According to PBEsol, niobium nitride [Fm-3m] (tensile loading in the [221] direction, uniaxial stress state) (remark: in r2SCAN the structure is unstable, or nearly so, even before it's strained) has a σ_true (tension, ε = 27.5%) of 53.8 GPa, a σ_true (tension, ε = 30%) of 56.1 GPa, a σ_true (tension, ε = 32.5%) of 56.6 GPa, a σ_true (tension, ε = 35%) of 56.0 GPa, a σ_true (tension, ε = 37.5%) of 55.5 GPa and a σ_true (tension, ε = 40%) of 54.5 GPa.